Simulation summary

We ran r2SCAN+rVV10 on Rb2AuNbS4 (space group Fddd) and found that its distance between the nearest niobium and sulfur atoms is 2.31 Å, its distance between the nearest gold and sulfur atoms is 2.49 Å and its distance between the nearest rubidium and sulfur atoms is 3.40 Å.